{"compound": "monoclinic Ta5Nb3C2N2", "space_group": "Pm, monoclinic", "method": "MS2", "remark": "doubtful: it includes the strain energy of another functional's geometry", "excess enthalpy over a mechanical mixture of P21/m Nb4CN and P21/m Ta4CN [meV per atom]": -5.937}